Simulation summary

yttrium trifluoride (YF₃) (P3̄c1), (112̄0) surface; DFT-r2SCAN; surface energy γ 0.67 J/m^2
iron cobalt boride FeCoB₂ (Pmc2₁); DFT-r2SCAN; mean atomic volume 7.8 Å³/atom
diiron silicide (Fe₂Si) (P3̄m1), (0001) surface; learned potential, on a structure that it relaxed and DFT didn't; E_ads(C) from an ML potential on its own relaxed geometry without DFT relaxation 2.45 eV; E_ads(O) from an ML potential on its own relaxed geometry without DFT relaxation -0.42 eV; E_ads(C) − E_ads(O) from an MLIP (MLIP-relaxed structure, no DFT relaxation) 2.88 eV
Gd₂KH₂S₂ (R3̄m); DFT-r2SCAN; magnetic moment 0.00 μB/atom
Dy2O3 (Pnma); DFT-r2SCAN; K0 164 GPa [observed: Dy2O3 (Ia-3): bulk modulus = 150 GPa (293 K)]
Na2SiO3 (Cmc21); DFT-HSE06; calculated band gap Eg 5.69 eV
lanthanum nickel germanide LaNiGe₂ (Cmcm), (131) surface; RPBE; RPBE adsorption energy of O -0.96 eV
actinium nitride (AcN) (Fm3̄m); DFT-HSE06; calculated direct band gap 0.51 eV
intermetallic Ta₂FeCo₅Be₂ (P4/mbm); DFT-r2SCAN; mean atomic volume 11.3 Å³/atom
ScO₄N (I4); r2SCAN+rVV10; mean atomic volume 12.0 Å³/atom
Pd8BiS (I4/mmm); r2SCAN+rVV10; magnetic moment 0.00 μB/atom
AuAsS₂ (R3̄); r2SCAN+rVV10; mean atomic volume 21.2 Å³/atom
intermetallic InSn₄Bi (C2/m), (111) surface; RPBE; energy of adsorption of CO (GGA-RPBE) 0.02 eV
LiRuO3 (R-3); DFT-r2SCAN; heat of formation -1.45 eV/atom
Al₄Zn₃MgB₄O₁₆ (Pm); DFT-r2SCAN; mean atomic volume 8.7 Å³/atom
Mg3BeGa5 (P321), (10-11) surface; DFT-r2SCAN; surface energy γ 0.93 J/m^2
W23Sn3Bi3 (P4mm); r2SCAN+rVV10; decomposition energy (negative if stable) 77 meV per atom; DOS at the Fermi level 0.44 per eV per atom
cesium copper palladium selenide CsCuPd₃Se₄ (P3m1), Hᵢ; r2SCAN+rVV10, against HSE06's band edges; EC − ED 0.67 eV; EA − EV 0.77 eV; min(ET − EV, EC − ET) for the deepest defect level 0.67 eV; defect formation energy of interstitial hydrogen in the +1 charge state for EF at the top of the valence band 0.81 eV
strontium metaniobate (SrNb₂O₆) (Amm2), (100) surface, slab: large; the study of adsorption in HSE06+D4 (starting from r2SCAN's structures); H₂O adsorption energy (HSE06+D4) -1.58 eV; NH₃ adsorption energy (HSE06+D4) -1.88 eV; HSE06+D4 adsorption energy difference (H₂O minus NH₃) 0.30 eV
intermetallic La₃ThNb₈Al₁₆ (I4/mmm); DFT-r2SCAN; shear modulus 64 GPa; Young's modulus E 160 GPa
calcium manganese titanium oxide Ca₂MnTiO₆ (P2₁/c); DFT-r2SCAN; mean atomic volume 10.7 Å³/atom
rubidium copper tungsten telluride RbCuWTe₄ (I4̄); r2SCAN+rVV10; heat of formation -0.31 eV/atom
barium palladium oxide Ba₉Pd₆O₂ (R3̄); DFT-r2SCAN; K0 29 GPa
CsOH·3H₂O (P2₁/c), neutral Va_O, O-rich limit; r2SCAN+rVV10; defect formation enthalpy ΔHf 3.49 eV
pyrochlore scandium pyrogermanate; DFT-r2SCAN; optical permittivity ε_opt 4.41; lowest zone-center optical phonon frequency -19 cm⁻¹; highest zone-centre vibrational frequency including the LO shift 836 cm⁻¹
indium(III) fluoride (InF₃) (R3̄c); DFT-r2SCAN; ρ 4.82 g/cc; cohesion energy 4.06 eV/atom [observed: density = 4.39 g/cm³ (hexagonal, 298 K), cohesive energy = 4.31 eV per atom (heats of formation)]
calcium palladium boride CaPd₂B (P6₂22), (112̄2) surface; DFT-r2SCAN; work function φ 3.61 eV
K₅InC₃N₆ (P1); r2SCAN+rVV10; magnetic moment 0.00 μB/atom
La₃NTe₃ (Cmce); r2SCAN+rVV10; magnetic moment 0.00 μB/atom
Ca7Cu16NiO32 (C2); r2SCAN+U (remark: the magnetic order is undecided); magnetic moment 0.04 μB/atom
Y16PdGa15O48 (P-1); r2SCANh; heat of formation -2.97 eV/atom
Si₅C₅H₂ (Cmc2₁); r2SCAN+rVV10; heat of formation -0.27 eV/atom